| formula | symmetry | functional | result |
|---|---|---|---|
| BaRuO4F | P-1 | r²SCAN | electron density-of-states effective mass 5.3 m_0; effective density of states for electrons at T = 300 K 3.1e+20 cm⁻³; energy separation to the next conduction band of the same spin 0.00 eV; mh 21 m_0; hole density-of-states effective mass 17 m_0; Nv at 300 K 1.7e+21 cm⁻³ |
| MoS2Cl3 | P21/c | r2SCAN+U+rVV10 | electron density-of-states effective mass 2.4 m_0; effective density of states for electrons at T = 300 K 9.3e+19 cm⁻³; energy separation to the next conduction band of the same spin 0.04 eV; mh 3.3 m_0; hole density-of-states effective mass 7.0 m_0; Nv at 300 K 4.6e+20 cm⁻³ |
| Cs2NiI4 | P4/mmm | r2SCAN+U+rVV10 | electron density-of-states effective mass 16 m_0; effective density of states for electrons at T = 300 K 1.7e+21 cm⁻³; energy separation to the next conduction band of the same spin 0.29 eV; mh 1.8 m_0; hole density-of-states effective mass 4.4 m_0; Nv at 300 K 2.3e+20 cm⁻³ |
| RbNa2CrF8 | P-1 | r2SCAN+U | electron density-of-states effective mass 18 m_0; effective density of states for electrons at T = 300 K 1.9e+21 cm⁻³; energy separation to the next conduction band of the same spin 0.00 eV; separation between Ec↑ and Ec↓ 0.27 eV; mh 11 m_0; hole density-of-states effective mass 6.0 m_0 |
| TlAgRhF6 | P312 | r²SCAN | electron density-of-states effective mass 6.7 m_0; effective density of states for electrons at T = 300 K 4.4e+20 cm⁻³; separation between Ec↑ and Ec↓ 2.20 eV; mh 20 m_0; hole density-of-states effective mass 12 m_0 |
| P3Te2O12 | R-3 | r²SCAN | electron density-of-states effective mass 22 m_0; effective density of states for electrons at T = 300 K 2.6e+21 cm⁻³; hole density-of-states effective mass 17 m_0; Nv at 300 K 1.8e+21 cm⁻³; E(VB) − E(VB−1) in the spin channel of the valence-band maximum 0.00 eV |
| K2Os(OH)6 | P-1 | r²SCAN | electron density-of-states effective mass 11 m_0; effective density of states for electrons at T = 300 K 9.6e+20 cm⁻³; energy separation to the next conduction band of the same spin 0.21 eV; mh 5.9 m_0; hole density-of-states effective mass 5.8 m_0; Nv at 300 K 3.5e+20 cm⁻³ |
| Ca6N3Se | P21/m | r²SCAN | electron density-of-states effective mass 2.2 m_0; effective density of states for electrons at T = 300 K 8.1e+19 cm⁻³; energy separation to the next conduction band of the same spin 0.28 eV; mh 5.9 m_0; hole density-of-states effective mass 11 m_0; Nv at 300 K 9.5e+20 cm⁻³ |
| Y2CoFeO6 | C2/m | r2SCAN+U | electron density-of-states effective mass 0.81 m_0; effective density of states for electrons at T = 300 K 1.8e+19 cm⁻³; energy separation to the next conduction band of the same spin 0.22 eV; separation between Ec↑ and Ec↓ 0.54 eV; mh 1.0 m_0; hole density-of-states effective mass 1.1 m_0 |